## bare, unpassivated (10-10) GaN, Pt atom (in C8H13Pt; bonded to 4 C, and to N and Ga of the surface) of reacted Pt(MeCp)Me3 (split into C8H13Pt (on Ga and N) and CH3 (on Ga)), at a coverage of 1.01/nm²
r2SCAN+rVV10 results
remark: other products may be lower
minimum bond distance r_min(Pt–C): 2.07 Å
longest Pt–C bond length: 2.27 Å
bond length between adsorbate Pt and surface N: 2.35 Å
bond length between adsorbate Pt and surface Ga: 2.53 Å
height along the surface normal, measured from the adsorbate-free slab's topmost heavy atom: 1.9 Å